At the r²SCAN+rVV10 level, Dy2MgO2Cl4 (space group P-3m1) shows a ρ_calc of 4.76 g/cm^3 and a decomposition energy ΔEd (compound minus competing phases) of 13 meV/atom.
At the PBE level, LiCu2P2 (space group I4/mmm) shows a ρ_calc of 4.49 g/cm^3, a decomposition energy ΔEd (compound minus competing phases) of -21 meV/atom, an E_coh per atom of 3.46 eV atom⁻¹ and a N(EF) of 0.20 per eV per atom.
According to r2SCAN, NaBa4B3N6 (space group Im-3m) has a ρ_calc of 4.62 g/cm^3, a decomposition energy ΔEd (compound minus competing phases) of -39 meV/atom and an E_coh per atom of 5.22 eV atom⁻¹. When it is measured, the density is 4.61 g/cm³ (cubic, calculated from X-ray cell).
At the r2SCAN level, LiBa5Au (space group P-6m2) shows a ρ_calc of 4.09 g/cm^3, an E_coh per atom of 2.44 eV atom⁻¹ and a N(EF) of 0.64 per eV per atom.
At the r2SCAN level, Tl2Si4O9 (space group P63/m) shows a ρ_calc of 5.89 g/cm^3 and an E_coh per atom of 5.76 eV atom⁻¹.
At the r2SCAN level, CaCo2PtO6 (space group C2) shows a ρ_calc of 6.29 g/cm^3, a decomposition energy ΔEd (compound minus competing phases) of 11 meV/atom and an E_coh per atom of 4.98 eV atom⁻¹.
According to r2SCAN, NaBaAu4 (space group P6/mmm) has a ρ_calc of 10.72 g/cm^3, an E_coh per atom of 3.35 eV atom⁻¹ and a N(EF) of 0.24 per eV per atom.
At the r²SCAN+rVV10 level, La2Ge2Br (space group I41/amd) shows a ρ_calc of 5.83 g/cm^3, a decomposition energy ΔEd (compound minus competing phases) of 44 meV/atom, an E_coh per atom of 4.91 eV atom⁻¹ and a N(EF) of 0.30 per eV per atom.
At the r²SCAN+rVV10 level, Lu3SbO6 (space group R3) shows a ρ_calc of 8.94 g/cm^3, a decomposition energy ΔEd (compound minus competing phases) of 163 meV/atom and an E_coh per atom of 6.53 eV atom⁻¹.
According to r2SCAN, YbCu2Si2 (space group I4/mmm) has a ρ_calc of 7.63 g/cm^3, a decomposition energy ΔEd (compound minus competing phases) of -82 meV/atom, an E_coh per atom of 4.37 eV atom⁻¹ and a N(EF) of 0.52 per eV per atom.
At the r2SCAN level, rock-salt NaH shows a ρ_calc of 1.44 g/cm^3 and a decomposition energy ΔEd (compound minus competing phases) of -284 meV/atom. As measured, it has a density of 1.396 g/cm³ (rock-salt).
At the r2SCAN level, CsRb2Ta(O2)4 (space group I-42m) shows a ρ_calc of 4.80 g/cm^3, a decomposition energy ΔEd (compound minus competing phases) of 100 meV/atom and an E_coh per atom of 4.30 eV atom⁻¹.
According to r2SCAN, BaPtPH (space group P213) has a ρ_calc of 8.03 g/cm^3, an E_coh per atom of 4.19 eV atom⁻¹ and a N(EF) of 0.375 per eV per atom.
At the r2SCAN level, Sn5Te4 (space group P-3m1) shows a ρ_calc of 6.46 g/cm^3, an E_coh per atom of 2.95 eV atom⁻¹ and a N(EF) of 0.354 per eV per atom.
According to r²SCAN+rVV10, PtGeS (space group P213) has a ρ_calc of 9.79 g/cm^3 and an E_coh per atom of 5.09 eV atom⁻¹.
According to r²SCAN+rVV10, PdPtSBr2 (space group Cm) has a ρ_calc of 7.17 g/cm^3, a decomposition energy ΔEd (compound minus competing phases) of 31 meV/atom and an E_coh per atom of 3.74 eV atom⁻¹.